Calculated properties

Ga2 In1 Sn1 (100) in P4/nmm, 4.9 Å slab; DFT-HSE06 (remark: doubtful: it includes the strain energy of another functional's geometry); surface energy 0.36 J/m2
Ba1 Ga2 Pt1 (11-20) in R-3m, 6.4 Å slab; DFT-HSE06 (remark: doubtful: it includes the strain energy of another functional's geometry); surface energy 0.84 J/m2
Au2 Pd1 (10-11) in R-3m, 8.6 Å slab; r²SCAN+SOC (remark: doubtful: it includes the strain energy of another functional's geometry); surface energy 1.40 J/m2
Al8 Mo3 (100) in C2/m, 13.5 Å slab; DFT-r2SCAN; surface energy 2.47 J/m2
Mg3 Pt7 (100) in C2/m, 6.9 Å slab; SevenNet-0 (machine-learned potential); surface energy 1.36 J/m2
Ag2 Ge1 Te3 (010) in Cc, 13.3 Å slab; DFT-PBEsol; surface energy 0.31 J/m2
Ru2 Si2 U1 (100) in I4/mmm, 6.2 Å slab; DFT-r2SCAN (remark: not the ground state); surface energy 2.38 J/m2
Cs2 Ni1 Rh2 S4 (110) in Fmmm, 7.6 Å slab; DFT-PBEsol; surface energy 0.84 J/m2
Nb5 Se4 (110) in I4/m, 7.0 Å slab; PET-OMat-S (machine-learned potential); surface energy 0.51 J/m2
CsCuF3 in P4/mbm, (100) surface, 6.4 Å film; DFT (LDA) (remark: doubtful: it includes the strain energy of another functional's geometry); surface energy 0.45 J/m2
Al5 Co2 Rh2 Ru1 (010) in Cm, 6.2 Å slab; DFT-r2SCAN; surface energy 2.40 J/m2
CsTlCu2Cl4 in I222, (100) surface, 18.4 Å film; DFT (LDA) (remark: doubtful: it includes the strain energy of another functional's geometry); surface energy 0.20 J/m2
Nb4N5 in I4/m, (110) surface, 14.5 Å film; r²SCAN+SOC (remark: doubtful: it includes the strain energy of another functional's geometry); surface energy 2.33 J/m2
MgZnO2 in P-4m2, (100) surface, 8.1 Å film; rigid-ion Morse (force field); surface energy 1.28 J/m2
N4 Nb1 W2 Zr1 (11-20) in P-6m2, 7.3 Å slab; DFT-PBEsol; surface energy 2.14 J/m2
ScCo6Ge6 in P6/mmm, (10-11) surface, 3.8 Å film; HISS (remark: doubtful: it includes the strain energy of another functional's geometry); surface energy 1.88 J/m2